Compound & Space group & System & Theory & Remark & Result \\
\hline
MgLa2TiO6 & P21/c & (010) surface, 11.1 Å film & revPBE & doubtful: it includes the strain energy of another functional's geometry & surface energy 0.95 J/m2 \\
La2GaAl2As & Imm2 & (010) surface, 6.5 Å film & DFT-PBEsol & - & surface energy 1.06 J/m2 \\
InGaAlP3 & Imm2 & neutral Al interstitial, 30-atom cell & revTPSS & - & calculated widest gap near the Fermi level 1.205 eV; calculated gap between filled and empty levels 0.000 eV \\
GaCuIBr3 & Cm, monoclinic & - & DFT (LDA) & doubtful: it includes the strain energy of another functional's geometry & formation energy -0.76 eV/atom \\
ThSi2-type BaGe2 & - & (110) surface plane, slab thickness = 6.7 Å & DFT-PBEsol & - & surface energy 0.59 J/m2 \\
GeSi3C3Sn & P3m1, trigonal & neutral vacancy on the silicon sublattice (V_Si) (next to 4 C), periodic cell with 32 atoms & DFT-PBEsol & - & density of states within about 0.4 eV of the Fermi level 0.168 states/eV per atom \\
TaScO4 & I-4m2, tetragonal & (100) surface plane, slab thickness = 5.9 Å & DFT-PBEsol & - & ionization energy 6.36 eV \\
Pb4TeSe3 & - & sheet & DFT-PBEsol & doubtful & electron affinity 3.49 eV \\
lonsdaleite Si & - & (11-20) surface plane, film thickness: 11.4 Å, termination: H & DFT-PBE & - & ionization energy 4.64 eV \\
MoNb2CN2 & P-6m2, hexagonal & (11-20) surface plane, slab thickness = 4.4 Å & DFT-PBE & - & work function 3.94 eV \\
ordered Hf0.5Zr0.5 & R-3m, rhombohedral & (10-10) surface plane, slab thickness = 6.3 Å & DFT-PBEsol & - & work function 3.75 eV \\
WTi3C4 & R-3m & V substituting for Ti (site 1 of 2), 8.33% V & DFT-PBEsol & - & density of states within about 0.4 eV of the Fermi level 0.321 states/eV per atom \\
BiTlS2 & R-3m, rhombohedral & (11-20) surface plane, slab thickness = 4.2 Å & DFT-PBE & - & surface energy 0.17 J/m2 \\
ordered In0.5Ga0.5Bi & P3m1, trigonal & (11-20) surface plane, slab thickness = 4.6 Å & DFT-PBE & - & electron affinity 3.21 eV \\
ordered SnPtSe1.5S2.5 & - & two-dimensional crystal & HSEsol & doubtful & electron affinity 4.61 eV \\
ordered NiGe0.5Si0.5 & Pmc2_1, orthorhombic & (010) surface plane, slab thickness = 5.7 Å & DFT-PBE & - & surface energy 1.86 J/m2 \\
InGa2As2Sb & P3m1 & (11-20) surface, 8.4 Å film & DFT-PBEsol & - & electron affinity 3.98 eV \\
GaAuGeSe4 & I-4, tetragonal & neutral vacancy on the selenium sublattice (V_Se), supercell size: 35 atoms, reference: pure elements & PET-OMat-S (machine-learned potential) & - & formation energy 1.28 eV \\
lautite (CuAsS) & - & (100) surface plane, slab thickness = 17.1 Å & PET-OMAD-S (machine-learned potential) & - & surface energy 0.43 J/m2 \\
W2NbS6 & Cm, monoclinic & - & PBE+D3(BJ) & - & formation energy -1.04 eV/atom \\
AlInN2 & R-3m & (11-20) surface, 9.2 Å film & DFT-PBE & - & surface energy 1.59 J/m2 \\
BaSe2 & C2/c & (010) surface, 4.8 Å film & DFT-PBE & - & electron affinity 3.89 eV \\
ordered In0.5Ga0.5P0.75As0.25 & Pmm2, orthorhombic & neutral vacancy on the arsenic sublattice (V_As), periodic cell with 32 atoms & DFT-PBEsol & doubtful: the moment doesn't fit the electron count, so bands are partly filled on this k-mesh & net spin moment of the cell 0.720 μB; largest spin moment on one atom 0.072 μB \\
Sn3ZrSe8 & P-3m1, trigonal & two-dimensional crystal, 1-layer & PBE+D3(BJ) & - & ionization energy 5.94 eV \\
MoAlB MAB phase & Cmcm & (001) surface, 7.7 Å film & r2SCAN+rVV10 & - & work function 4.50 eV \\
ordered Sn0.75Si0.25O2 & P2, monoclinic & - & MACE-MPA-0 (machine-learned potential) & - & bulk modulus 201 GPa \\
ordered Sc0.5In0.5N & P4/mmm, tetragonal & - & LAK & - & volume 12.4 Å³/atom \\
Al & Fm-3m, cubic & neutral oxygen interstitial (O_i), supercell size: 27 atoms, reference: pure elements & PBE+D3(BJ) & doubtful: it includes the strain energy of another functional's geometry & formation energy -3.62 eV \\
CSi3 & P3m1, trigonal & (11-20) surface plane, slab thickness = 10.1 Å & DFT-PBEsol & - & surface energy 0.63 J/m2 \\
InSnO3Br & Pmmm & - & DFT-PBEsol & - & density of states within about 0.4 eV of the Fermi level 0.107 states/eV per atom \\
Al2CdPt & P-3m1, trigonal & - & PET-OMAD-S (machine-learned potential) & - & volume 20.5 Å³/atom \\
GeSnC2 & R3m & - & DFT-PBEsol & doubtful: it includes the strain energy of another functional's geometry & formation energy 0.74 eV/atom \\